DFT results

We ran PBEsol on HSE06 geometries on the (F_N–Li_Ga) defect complex in wurtzite GaN (charge +1, spin 1/2, about Cs symmetry, nucleus: Ga with 4 N at 1.92 to 1.96 Å, 1.95 Å from the atom with the most spin, mean of 2 alike) and found that its ⁶⁹Ga quadrupolar coupling constant CQ is 13.1 MHz and its ∫(ρ↑ − ρ↓) dV over the atom's Voronoi cell is -0.002 electrons. We ran PBEsol on HSE06 geometries on the (In_Ga–Mg_Ga) defect complex in beta-Ga₂O₃ [No. 12] (charge +1, spin 1, on the Ga site with 6 O at a mean 2.00 Å and the Ga site with 6 O at a mean 2.00 Å, about C1 symmetry, nucleus: Ga with 6 O at 1.92 to 2.12 Å, 2.12 Å from the atom with the most spin) and found that its ⁶⁹Ga quadrupolar coupling constant CQ is 16.2 MHz and its ∫(ρ↑ − ρ↓) dV over the atom's Voronoi cell is -0.005 electrons. When C on N's site next to Ga on Al's site in wurtzite AlN [P63mc] (charge 0, spin 1/2, about C1 symmetry, nucleus: Ga with 1 C at 1.93 Å and 3 N at 1.95 to 1.96 Å, part of the defect, 1.93 Å from the atom with the most spin) is calculated with PBEsol on HSE06 geometries, the ⁶⁹Ga quadrupolar coupling constant CQ is -26.9 MHz and the ∫(ρ↑ − ρ↓) dV over the atom's Voronoi cell is 0.001 electrons. We ran r2SCAN on HSE06 geometries on Rh on Ga's site in InGaZnO4 [P2/m] (Ga and Zn ordered in rows, charge -1, spin 1/2, about Cs symmetry, nucleus: Ga with 5 O at 1.87 to 2.15 Å, 5.51 Å from the atom with the most spin) and found that its ⁶⁹Ga quadrupolar coupling constant CQ is 7.28 MHz and its ∫(ρ↑ − ρ↓) dV over the atom's Voronoi cell is 0.001 electrons.